{"compound": "Ag2ZnIn2S5", "space_group": "Cm", "method": "r2SCAN", "bulk modulus B [GPa]": 62}